## amorphous HfO₂ with 6.7 OH per nm², then with OH replaced by Cl at 3.3 per nm², recoil ejection of Hf from the surface, Hf launched straight out along the surface normal, 5×Hf-O + 2×Hf-Cl bonds, 3.39 Å under the highest atom, A = 1.19 nm², T = 0 K
r²SCAN molecular dynamics results
remark: not checked against measurements; a learned potential made the glass
estimated outward translational kinetic energy of emitted HfCl₂(OH)₂ far from the surface, given a recoil of 21.11 eV: 3.72 eV
estimated outward translational kinetic energy of emitted HfCl₂(OH)₂ far from the surface, given a recoil of 25.46 eV: 5.74 eV
estimated outward translational kinetic energy of emitted HfClO(OH) far from the surface, given a recoil of 34.21 eV: 10.11 eV